Formula  Space group  Case  Theory  Remark  N(E) within ~0.2 eV of EF [states/eV per atom]
Ca2Mg6Y(11-20) surface  P6/mmm  13.6 Å slab  r2SCAN  doubtful  0.999
Hf2Ta3  -  (001)-oriented film, around 9 Å thick, {433} surface in the parent cubic setting  vdW-DF2  -  1.165